HSE06 gives As<sub>4</sub>BeCdPb<sub>2</sub> (I-4, no. 82) a computed band gap of 0.00 eV.
HSE06 gives BiS<sub>4</sub>Tl<sub>2</sub>Y (P2/m, no. 10) (lattice parameters set to K<sub>2</sub>YBiS<sub>4</sub> values) a computed band gap of 1.40 eV.
DD-RSH-CAM gives MoS<sub>2</sub> (P-6m2, no. 187) (+3% biaxial (0001) strain at constant perpendicular cell length) a computed band gap of 1.19 eV.
r2SCAN+rVV10 gives C<sub>20</sub>H<sub>10</sub>N<sub>4</sub>O<sub>2</sub> (P-1, no. 2) (external pressure of 4 GPa) a computed band gap of 1.16 eV.
HSE06+D3(BJ) gives Si2HCl5 (P21/c) (at 1 GPa) a computed band gap of 5.92 eV.
DD-r2SCANH predicts that Al<sub>3</sub>As<sub>6</sub>Ga<sub>2</sub>In (P3m1, no. 156) (+1.6% [11-20] uniaxial strain, lateral dimensions fixed) has a computed band gap of 1.27 eV.
LDA predicts that AlAuGe<sub>2</sub>V<sub>4</sub> (P-6m2, no. 187) has a computed band gap of 0.00 eV.
GGA-PBEsol gives ordered Sr<sub>0.5</sub>Ca<sub>0.5</sub>YO<sub>4</sub> (Cm, no. 8) a computed band gap of 0.00 eV.
HSE06 predicts that Au<sub>5</sub>K<sub>7</sub>O<sub>16</sub>Sb<sub>4</sub> (P2, no. 3) has a computed band gap of 2.18 eV.
r2SCAN+rVV10 predicts that AgAl<sub>4</sub>Cu<sub>2</sub> (R-3m, no. 166) (external pressure of 8 GPa) has a computed band gap of 0.00 eV.
r²SCAN predicts that Mo<sub>4</sub>TaZr (Cmmm, no. 65) (+2.4% [010]/[001] shear strain) has a computed band gap of 0.00 eV.
PBEsol+DMFT predicts that FeSi<sub>2</sub>Ti<sub>2</sub> (Immm, no. 71) (+1.5% [001]/[010] shear strain) has a computed band gap of 0.00 eV.